First-principles data

Task: estimate the r2SCAN on r2SCAN+rVV10 geometries result for a Pt atom (bonded to 8 C) of intact adsorbed Pt(MeCp)Me3 on non-crystalline Al2O3 carrying 7.2 fluorine atoms per nm² of surface (surface coverage 0.90 nm⁻²) (remark: one small patch, and a learned potential made the glass; the surface is metastable, as it has a lower form).
Answer: ground-state partial charge on Pt from Bader analysis 0.49 e, atoms-in-molecules (AIM) charge on Pt with the core vacancy present and its charge counted 0.46 e and number of electrons gained by the adsorbate on core-hole formation from Bader analysis, which overestimates the charge transfer 0.08

Q: What does r2SCAN give for Pt migration by the vacancy mechanism in W (Pm-3n) (on W's site, paired with a vacancy of W)?
A: The Bader charge of Pt in the lowest-energy configuration is -1.54 e, the μ(Pt) in the lowest-energy state is 0 Bohr magnetons, the relaxation volume in the lowest-energy state is -8.2 Å^3 and the d_min(Pt-W) in the lowest-energy configuration is 2.78 Å.

Task: estimate the r2SCAN result for platinum incorporated on the molybdenum sublattice (Pt_Mo) in molybdenum mononitride (Pnma).
Answer: Bader charge on Pt 0.36 e, Pt magnetic moment 0 Bohr magnetons, trace of the relaxation volume tensor 3.0 Å^3, shortest platinum-nitrogen distance 2.18 Å and shortest platinum-molybdenum distance 2.75 Å

Q: What does r2SCAN give for platinum incorporated on the aluminum sublattice (Pt_Al) in Al3 Ru2 (I4/mmm) (lowest-energy inequivalent site)?
A: The Bader charge on Pt is -2.14 e, the Pt magnetic moment is 0 Bohr magnetons, the trace of the relaxation volume tensor is 2.2 Å^3, the shortest platinum-aluminum distance is 2.53 Å and the shortest platinum-ruthenium distance is 2.71 Å.

Q: What does r2SCAN give for amorphous Ru50Zr50 with one added Pt atom (relaxed from the largest voids, site-averaged) (remark: a learned potential made the glass)?
A: The atoms-in-molecules (AIM) charge on Pt in its relaxed site is -1.71 e, the volume assigned to platinum at rest by Bader partitioning of the charge density is 24.6 Å^3, the on-site magnetic moment of platinum in its relaxed configuration is 0 Bohr magnetons and the shortest interatomic distance from Pt after relaxation is 2.67 Å.

Task: estimate the r2SCAN result for a Pt atom (bonded to 1 C at 1.98 Å, 6 Pt at 2.70 to 3.08 Å and 1 Hf at 3.06 Å; bonded to the added C; 0.3 Å outside the electrode's outer plane) at C on O's site (1.3 Å outside the electrode's outer plane) in a stack of m-HfO2(010) between Pt(111) electrodes (remark: one small model of the interface; atoms move off their sites).
Answer: Bader partial charge q of platinum (ground state) -0.07 e